Simulation summary

Ba1 Cu2 Ge1 S2 Se2 (P3$_1$21) / an optimally tuned hybrid with spin-orbit coupling / computed electronic band gap: 2.45 eV
β-HgS (F-43m), interstitial H / the study of a defect (r2SCAN+rVV10, against HSE06's band edges) / defect formation energy (DFE) with E$_F$ at the center of the band gap, under defect-favoring growth conditions: 0.42 eV
Ca3 Na1 S3 Si1 (P$\bar{4}$2m) / r2SCAN meta-GGA / bulk modulus: 47 GPa
ThFe3Co2 (P6/mmm) / r2SCAN meta-GGA / rms Fermi velocity: 3.46 10⁵ m/s / plasma frequency ω$_p$ along a: 3.33 eV / b-axis plasma frequency: 3.33 eV / plasma frequency ω$_p$ along c: 4.52 eV
As1 O5 Ta1 (P4$_1$2$_1$2) / r2SCAN meta-GGA / crystallographic density D$_x$: 5.11 g/cm3 / energy relative to the most stable decomposition products: 11 meV per atom / cohesive energy: 5.75 eV atom⁻¹
Ba4Ta2O9 (P63/m) / r2SCAN meta-GGA / total magnetic moment per atom: 0.00 μB/atom
Sr7CuBi2 (Cmc21) / r2SCAN+rVV10 / total magnetic moment per atom: 0.10 μB/atom
Bi1 Sn6 Te8 Tl1 (Fm$\bar{3}$m) / r2SCAN+rVV10 / computed electronic band gap: 0.11 eV
Ga1 Tb2 Tc3 (R$\bar{3}$m) / r2SCAN meta-GGA (remark: 4f moments left out) / total magnetic moment per atom: 0.00 μB/atom
Bi1 Cu4 Li2 O8 (P2/c) / r2SCAN meta-GGA / crystallographic density D$_x$: 5.77 g/cm3 / energy relative to the most stable decomposition products: 102 meV per atom / cohesive energy: 3.93 eV atom⁻¹ / D(E$_F$): 0.12 per eV per atom
F1 Ga3 O4 (Pnnm) / r2SCAN meta-GGA / shear modulus: 47 GPa / elastic modulus: 124 GPa
LaCo2Al9 (P6/mmm) / r2SCAN meta-GGA / bulk modulus: 85 GPa
Ga3 Li1 Mo2 (P4$_1$32) / r2SCAN meta-GGA / shear modulus: 83 GPa / elastic modulus: 212 GPa
(001)-oriented O1 Se1 Zr1 surface (P4/nmm) / r2SCAN+rVV10 / surface energy σ: 0.20 J/m^2
Cu3TaTe4 (P3m1) / r2SCAN+rVV10 (remark: the magnetic order is undecided) / largest atomic magnetic moment: 0.32 μ_B / magnetisation μ$_{0M}$: 0.03 T / absolute spin polarisation at the Fermi level: 4 % / energy change from FM to the most stable non-FM ordering: 0.0 meV per magnetic atom
In1 La1 S3 (Pnma) / r2SCAN meta-GGA / optical dielectric constant calculated with r2SCAN: 7.38
TiSi2N4 (P-3m1) / r2SCAN meta-GGA / crystallographic density D$_x$: 3.64 g/cm3 / energy relative to the most stable decomposition products: 101 meV per atom / cohesive energy: 6.05 eV atom⁻¹
Ge3 Sc3 Ti2 (Pnma) / r2SCAN meta-GGA / heat of formation: -0.74 eV atom⁻¹
NiRuSi2 (P21) / r2SCAN meta-GGA / volume: 12.0 Å^3/atom
Ir1 Ru2 W1 (Pmm2) / r2SCAN meta-GGA / heat of formation: -0.17 eV atom⁻¹
Cs1 Fe1 Os1 Sc4 Te2 (Cmmm) / r2SCAN meta-GGA / crystallographic density D$_x$: 5.37 g/cm3 / energy relative to the most stable decomposition products: 191 meV per atom / cohesive energy: 4.44 eV atom⁻¹ / D(E$_F$): 0.20 per eV per atom
ordered Hf$_{0.5}$Ti$_{0.5}$O$_2$ (P2/c) / RPBE / E$_{ads}$(H) from RPBE: 0.51 eV
Mn2 O8 Si2 Te1 (Cm) / r2SCAN+U / volume: 14.3 Å^3/atom
Ba2CoSbO6 (P-6m2) / r2SCAN+U, harmonic / lowest ω$_{opt}$(Γ) (r2SCAN+U, < 0 if imaginary): 62 cm-1 / ω$_{max}$(Γ) (r2SCAN+U, no LO-TO splitting): 774 cm-1 / lowest vibrational frequency among modes that double the unit cell (r2SCAN with Hubbard U, negative for an unstable mode): 40 cm-1 / largest imaginary phonon frequency (r2SCAN+U, reported as negative, 0 if none): 0 cm-1 / upper limit of the r²SCAN+U phonon spectrum: 774 cm-1 / ⟨ω$_{ph}$⟩ (r2SCAN+U): 324 cm-1